Simulation summary

- a-InGaZnO4 (low density, 4.75 g/cc), O atom (bonded to 1 In and 2 Ga at 1.79 to 2.08 Å), quenched structure 4, no defects: HSE06 on r2SCAN geometries (remark: such values missed their lab check; a learned potential made the glass) ¹⁷O C_Q 5.78 MHz